Simulation summary

When K3In2I5 (space group C2/m) is calculated with r2SCAN+rVV10, the electron density of states mass is 1.0 m_e, the effective density of conduction states at 300 K is 2.6e+19 per cm³, the distance to the next conduction band is 0.58 eV, the hole mass is 1.2 m_e, the hole density of states mass is 1.2 m_e and the effective density of valence states at 300 K is 3.3e+19 per cm³.
We ran DFT (r2SCAN) on Ba2InIrO6 (space group Fm-3m) and found that its plasma frequency is 1.09 eV, its rms Fermi velocity is 1.40 ×10⁵ m/s, its resistivity times mean free path is 68.8 ×10⁻¹⁶ Ω m² and its spin polarisation of current is -100 %.
When monoclinic Ni$_{3}$CrAs$_{4}$ (space group P2/m) is calculated with DFT (r2SCAN), the electrons per atom (filled shells, As 4p) is 3.6 and the band centre from the Fermi level (filled shells, As 4p) is -4.15 eV.
We ran r2SCAN+U on monoclinic Li$_{4}$Cu$_{3}$MnP$_{4}$O$_{16}$ (space group Pm) and found that its mean Bader charge (Li) is 0.91 e, its mean Bader charge (Cu) is 1.34 e, its mean Bader charge (Mn) is 1.61 e, its mean Bader charge (P) is 3.86 e and its mean Bader charge (O) is -1.54 e.
When Y8Si3Te4Se (space group R-3m) is calculated with r2SCAN+rVV10, the absorption of a small sphere in water (400 to 700 nm) is 15 μm²/μm³ and the absorption of a small sphere in water (700 to 1350 nm) is 5.9 μm²/μm³.
We ran DFT (r2SCAN) on orthorhombic InAu$_{2}$Ca$_{2}$ (space group Immm) and found that its states at Fermi level with spin-orbit coupling is 0.51 per eV per atom.
We ran DFT (r2SCAN) on rhombohedral PuB$_{2}$C (space group R$\bar{3}$m) and found that its states at the Fermi level per eV per atom of its element (Pu 6d) is 0.26, its states at the Fermi level per eV per atom of its element (Pu 5f) is 1.92, its states at the Fermi level per eV per atom of its element (B 2p) is 0.11 and its states at the Fermi level per eV per atom of its element (C 2p) is 0.078.
We ran DFT (r2SCAN) on tetragonal Co$_{4}$MnTi$_{5}$ (space group P4/mmm) and found that its shear modulus is 89.9 GPa, its Young's modulus is 229 GPa, its Poisson ratio is 0.27, its density is 6.66 g/cm³, its hydrostatic bulk modulus is 166 GPa and its universal anisotropy index is 0.08.
When Sc2Fe3Al (space group P63/mmc) is calculated with DFT (r2SCAN), the electrons per atom (filled shells, Sc 3d) is 1.9, the band centre from the Fermi level (filled shells, Sc 3d) is -1.50 eV, the electrons per atom (filled shells, Fe 3d) is 6.8, the band centre from the Fermi level (filled shells, Fe 3d) is -2.12 eV, the electrons per atom (filled shells, Al 3p) is 2.7 and the band centre from the Fermi level (filled shells, Al 3p) is -2.60 eV.
We ran r2SCAN+U+rVV10 on CeMnI6 (space group P-31m) and found that its mean Bader basin volume (Ce) is 20.2 Å³, its mean Bader basin volume (Mn) is 13.5 Å³ and its mean Bader basin volume (I) is 48.4 Å³.
We ran DFT (r2SCAN) on tetragonal AlZn$_{7}$Ca$_{2}$ (space group P$\bar{4}$m2) and found that its resistivity times mean free path along worst axis is 15.0 ×10⁻¹⁶ Ω m².
We ran r2SCAN shifted to the HSE06 gap on CsCl-type strontium monoxide and found that its onset of direct absorption at 10 per μm is 6.29 eV, its direct absorption at 589 nm is 0.00 per μm and its efficiency of an ideal solar cell 0.5 μm thick by direct absorption is 0.0 %.
When Mg3Si2 (space group C2/c) is calculated with DFT (r2SCAN), the electrons per atom (filled shells, Si 3p) is 4.0 and the band centre from the Fermi level (filled shells, Si 3p) is -3.18 eV.
When BiMn2InO6 (space group R3) is calculated with r2SCAN+U shifted to the HSE06 gap, the calculated onset above band gap is 0.40 eV, the onset of direct absorption at 10 per μm is 1.56 eV, the direct absorption at 589 nm is 52 per μm and the efficiency of an ideal solar cell 0.5 μm thick by direct absorption is 21.2 %.
We ran r2SCAN+rVV10 on Ba2GeO2Te2 (space group P21/m) and found that its electrons per atom (filled shells, Ba 5p) is 5.9, its band centre from the valence band top (filled shells, Ba 5p) is -12.73 eV, its electrons per atom (filled shells, Ge 4s) is 0.9, its band centre from the valence band top (filled shells, Ge 4s) is -8.28 eV, its electrons per atom (filled shells, Ge 4p) is 1.7 and its band centre from the valence band top (filled shells, Ge 4p) is -4.93 eV.
We ran GW (G0W0 from r2SCAN) on rhombohedral HoLiS$_{2}$ (space group R$\bar{3}$m) (remark: 4f levels left out) and found that its calculated least direct gap is 4.71 eV, its quasiparticle weight at valence top is 0.78 and its quasiparticle weight at conduction bottom is 0.81.